DFT results

## MgSc2Sn (P4/mmm)
OFR2 results
atomic volume: 21.8 A^3/atom